Calculated properties

A two-dimensional (2D) nanosheet of HfPtS₄ [P2/m] (3L) was studied in PBE+D3(BJ) (remark: doubtful: the cells may differ in a second way, such as a distortion that only some of them made, so their differences needn't come from the stated change), where its calculated smallest direct gap equals 1.057 eV.

Within HSE06+D3(BJ), a (100) slab of ordered AlP₀.₆Sb₀.₄ [I-4m2] (thickness t = 4.1 Å) is found to have a calculated smallest direct gap of 1.925 eV.

A (111) slab of vacancy-ordered double perovskite cesium tin(IV) bromide (thickness t = 18.7 Å) was studied in HSE06@PBE, where its calculated smallest direct gap equals 2.609 eV.

When bulk LiNbO3 (R3c) is measured, the smallest direct gap is 3.8 eV (single crystal, optical absorption). Within HSE06@PBE, a (11-20) slab of rhombohedral LN [R3c] (thickness t = 10.3 Å) is found to have a calculated smallest direct gap of 5.058 eV.